Calculated properties

We ran HSE06+D3(BJ) on HfVBr6 (P-31m) (spins parallel) and found that its net spin moment is 0.4 μB/atom.